{"formula": "Ce-doped polar orthorhombic ZrO2 (Pca2₁) with Ce on 6.25% of cation sites", "case": "(111) film at -2% biaxial strain, one quasi-random Zr30Ce2O64 cell, uniform polarization reversal through the tetragonal structure", "xc": "r2SCAN+rVV10", "average anion displacement during polarization switching, measured against the cations [Å]": 0.586, "path-averaged effective charge of an anion [e]": -1.97}
{"formula": "polar orthorhombic (Pca21) ZrO2 with Ga on 3.12% of the cation sites and F on 1.56% of the anion sites", "case": "stress-free, one quasi-random Zr31GaO63F cell, uniform polarization reversal with oxygen crossing the cation planes, through Pbcm", "xc": "r2SCAN+rVV10", "average anion displacement during polarization switching, measured against the cations [Å]": 0.726, "path-averaged effective charge of an anion [e]": -1.99}
{"formula": "Si-doped polar orthorhombic ZrO2 (Pca2₁) with Si on 6.25% of cation sites", "case": "(001) film at -3% biaxial strain, one quasi-random Zr30Si2O64 cell, uniform polarization reversal with oxygen crossing the cation planes, through Pbcm", "xc": "r2SCAN+rVV10", "average anion displacement during polarization switching, measured against the cations [Å]": 0.725, "path-averaged effective charge of an anion [e]": -1.97}
{"formula": "wurtzite AlN with Ca on 4.17% of the cation sites and Ti on 4.17% of the cation sites", "case": "stress-free, one quasi-random Al44Ca2Ti2N48 cell, uniform polarization reversal through the layered hexagonal structure", "xc": "r2SCAN+rVV10", "average anion displacement during polarization switching, measured against the cations [Å]": 1.168, "path-averaged effective charge of an anion [e]": -2.99}
{"formula": "polar orthorhombic (Pca21) ZrO2 with 12.5% Ce on the cation sites, the dopants clustered on neighbouring sites", "case": "stress-free, Zr28Ce4O64 cell, uniform polarization reversal with the polar and spacer layers swapping roles", "xc": "r2SCAN+rVV10", "average anion displacement during polarization switching, measured against the cations [Å]": 0.511, "path-averaged effective charge of an anion [e]": -1.96}
{"formula": "ZrO2:Mg (Pca2₁, 3.12% cation-site substitution, 1.56% of O sites vacant for charge balance)", "case": "(111) film at +3% biaxial strain, one quasi-random Zr31MgO63 cell, uniform polarization reversal with oxygen crossing the cation planes, through Pbcm", "xc": "r2SCAN+rVV10", "remark": "the polar phase is strongly distorted", "average anion displacement during polarization switching, measured against the cations [Å]": 0.831, "path-averaged effective charge of an anion [e]": -2.00}
{"formula": "HfO2:Sr (Pca2₁, 3.12% cation-site substitution, 1.56% of O sites vacant for charge balance)", "case": "(111) film at -1% biaxial strain, one quasi-random Hf31SrO63 cell, uniform polarization reversal with the polar and spacer layers swapping roles", "xc": "r2SCAN+rVV10", "average anion displacement during polarization switching, measured against the cations [Å]": 0.552, "path-averaged effective charge of an anion [e]": -1.95}
{"formula": "La-doped wurtzite Ga0.75Sc0.25N with La on 12.5% of cation sites", "case": "stress-free, one quasi-random Ga30Sc12La6N48 cell, uniform polarization reversal through the layered hexagonal structure", "xc": "r2SCAN+rVV10", "average anion displacement during polarization switching, measured against the cations [Å]": 1.173, "path-averaged effective charge of an anion [e]": -3.01}
{"formula": "Hf0.5Zr0.5O2:Ca (Pca2₁, 3.12% cation-site substitution, 1.56% of O sites vacant for charge balance)", "case": "(111) film at 0% biaxial strain, one quasi-random Zr16Hf15CaO63 cell, uniform polarization reversal with the polar and spacer layers swapping roles", "xc": "r2SCAN+rVV10", "average anion displacement during polarization switching, measured against the cations [Å]": 0.539, "path-averaged effective charge of an anion [e]": -1.96}
{"formula": "polar orthorhombic (Pca21) HfO2 with Ba on 3.12% of the cation sites and compensating vacancies on 1.56% of the O sites", "case": "(001) film at -2% biaxial strain, one quasi-random Hf31BaO63 cell, uniform polarization reversal with the polar and spacer layers swapping roles", "xc": "r2SCAN+rVV10", "average anion displacement during polarization switching, measured against the cations [Å]": 0.569, "path-averaged effective charge of an anion [e]": -2.02}
{"formula": "polar orthorhombic (Pca21) Hf0.5Zr0.5O2 with Ge on 6.25% of the cation sites", "case": "(111) film at +1% biaxial strain, one quasi-random Hf15Zr15Ge2O64 cell, uniform polarization reversal with the polar and spacer layers swapping roles", "xc": "r2SCAN+rVV10", "average anion displacement during polarization switching, measured against the cations [Å]": 0.454, "path-averaged effective charge of an anion [e]": -1.92}